Formula & Space group & System & Method & Remark & Result & lab value \\
\hline
CsH$_{3}$Cd$_{2}$S$_{2}$O$_{10}$ & C2/m, #12 & - & DFT (PBEsol) & - & lowest optical phonon at the zone centre (negative if imaginary) -38.26 cm⁻¹; mean electronic relative permittivity 2.884; long-wavelength refractive index (mean over directions) 1.698 & - \\
VTe$_{3}$ & Cmcm, #63 & external pressure of 1 GPa & rev-vdW-DF2 & - & volume 24.0 Å³ per atom & - \\
AsS$_{2}$ & P$\bar{3}$m1, #164 & - & DFT (LDA) & - & volume 19.0 Å³ per atom & - \\
Al4SbAs3 & Amm2 & - & PBEsol+D3(BJ) & - & hole mass (harmonic mean over directions) 0.220 m_e & - \\
Co$_{2}$Ga$_{2}$Se$_{5}$ & P$\bar{3}$m1, #164 & - & hybrid DFT (HSE06) & - & theoretical band gap 0.00 eV & - \\
pyrite-type PtP$_{2}$ & - & - & DFT (PBEsol) & - & shear modulus (Hill average) 125.0 GPa; Young's modulus (Hill average) 309.5 GPa; elastic constant C11 430.5 GPa; elastic constant C12 79.75 GPa; elastic constant C44 99.43 GPa & - \\
anhydrous copper nitroprusside (FeCuC$_{5}$N$_{6}$O) & - & - & PBEsol+DMFT & - & theoretical band gap 1.78 eV & - \\
Sn6H18F2N2Pd & C2/m & at 6 GPa & MN15 & - & theoretical smallest direct gap 4.572 eV & - \\
Cd5OTe4 & I-4m2 & - & DFT (r2SCAN) & - & theoretical band gap 0.83 eV & - \\
CrWN$_{2}$ & R3m, #160 & up-up-down magnetic order & DFT (LDA) & - & density of states within about 0.4 eV of the Fermi level 0.569 states/eV per atom; spin polarisation near the Fermi level -9.13 %; largest spin moment on one atom 1.787 μB & - \\
LuCoAl$_{2}$ & Cmcm, #63 & - & DFT (PBEsol) & - & density 7.286 g/cm³; mean distance to the nearest neighbour 2.500 Å; lattice constant a 3.965 Å; lattice constant b 9.541 Å; lattice constant c 6.936 Å; mean distance from the Lu site to its 13 nearest neighbours 3.022 Å & - \\
La$_{2}$CdPtO$_{6}$ & R$\bar{3}$, #148 & +1.2% [1$\bar{1}$00] uniaxial strain & DFT (r2SCAN) & - & energy relative to the unstrained cell 0.675 meV/atom; uniaxial stress, positive in tension 1.422 GPa & - \\
SrFeRhAs2 & F222 & I-4m2 order & vdW-DF-cx & - & density of states within about 0.4 eV of the Fermi level 0.564 states/eV per atom & - \\
C11H17NSe3 & P1 & - & rVV10 & - & mean electron mass 3.33 electron masses & - \\
Au$_{2}$InO$_{4}$ & I4$_{1}$/a, #88 & fixed Cu$_{2}$InO$_{4}$ cell & DFT (PBEsol) & - & theoretical band gap 0.00 eV & - \\
MgLa$_{2}$CoAg & P4/mmm, #123 & - & DFT (r2SCAN) & - & energy of formation -0.09 eV per atom & - \\
CuRh$_{2}$O$_{4}$ & Fd$\bar{3}$m, #227 & - & DFT (PBEsol) & - & net moment 0.10 μB per atom & - \\
Li$_{2}$CaAg$_{2}$As$_{2}$ & R$\bar{3}$m, #166 & - & WC & doubtful: it includes the strain energy of another functional's geometry & energy of formation -0.64 eV per atom & - \\
Ga$_{4}$AlAsSb$_{4}$ & Imm2, #44 & - & DFT (r2SCAN) & - & theoretical band gap 0.56 eV & - \\
Pd$_{3}$CuSn$_{2}$Sb$_{6}$ & R$\bar{3}$, #148 & - & MACE-MPA-0 (machine-learned potential) & - & volume 23.5 Å³ per atom & - \\
Sr$_{2}$PbSb$_{2}$ & Cmc2$_{1}$, #36 & - & vdW-DF-cx & - & energy of formation -0.82 eV per atom & - \\
Zr$_{6}$SiP$_{2}$ & P$\bar{6}$2m, #189 & - & DFT (r2SCAN) & - & energy of formation -1.05 eV per atom & - \\
ZnSnO3 & R32 & - & DFT (PBEsol) & - & lowest optical phonon at the zone centre (negative if imaginary) 99.13 cm⁻¹ & - \\
Li$_{2}$HgGeTe$_{2}$S$_{2}$ & C2, #5 & - & PET-OMAD-S+D3(BJ) (machine-learned potential) & without LO-TO splitting & top optical phonon 464 cm⁻¹ & - \\
IrRh$_{6}$In & P4/mmm, #123 & +3% [001] uniaxial strain & OFR2 & - & reflectance at 589 nm 76.14 %; refractive index at 589 nm 2.445; extinction coefficient at 589 nm 5.396; refractive index at 193 nm 0.944; extinction coefficient at 193 nm 1.787 & - \\
Mg$_{6}$Pd$_{2}$AlGa & Pmm2, #25 & -1% [010] uniaxial strain & DFT (r2SCAN) & - & longest distance from Ga to its first shell of neighbours 2.996 Å; mean transverse strain 0.233 % & - \\
layered LiNiO2 & R-3m & - & DFT (r2SCAN) & - & net moment 0.25 μB per atom & - \\
Fe$_{5}$Te$_{8}$ & C2/m, #12 & fixed V$_{5}$Te$_{8}$ cell & DFT (r2SCAN) & - & theoretical band gap 0.00 eV & - \\
TiRhPtCu & Pmmm, #47 & external pressure of 3 GPa & DFT (r2SCAN) & - & density of states within about 0.2 eV of the Fermi level 0.196 states/eV per atom; mean Fermi velocity 4.277 10⁵ m/s & - \\
Ca2Ni3Ga & R-3m & - & DFT (r2SCAN) & - & volume 16.1 Å³ per atom & - \\
MnAl & Pm-3m & - & WC & - & density of states within about 0.2 eV of the Fermi level 1.032 states/eV per atom; mean Fermi velocity 2.661 10⁵ m/s; spin polarisation near the Fermi level -82.34 %; largest spin moment on one atom 1.825 μB & MnAl (τ, P4/mmm): ordered moment = 1.94 μB (for Mn) \\
Ni$_{3}$In$_{2}$Te$_{2}$ & C2/m, #12 & - & vdW-DF-C09 & - & density of states within about 0.2 eV of the Fermi level 0.492 states/eV per atom & - \\